crystal & functional & result \\
\hline
In$_4$As$_3$P with +0.4% applied strain & VASP (HSE06, coarse mesh) & log10 of the direct electron Auger coefficient Cn -28.44 cm⁶/s; log10 of the direct hole Auger coefficient Cp -27.83 cm⁶/s; height of the lowest X or L valley 1.07 eV \\
AlGa$_3$Sb$_4$ with +1.8% applied strain & VASP (mBJ) & log10 of the direct electron Auger coefficient Cn -28.88 cm⁶/s; height of the lowest X or L valley 0.0515 eV \\
In$_4$As$_3$Sb with −2% applied strain & VASP (HSE06, coarse mesh) & log10 of the direct electron Auger coefficient Cn -25.42 cm⁶/s; log10 of the direct hole Auger coefficient Cp -25.78 cm⁶/s; height of the lowest X or L valley 0.884 eV \\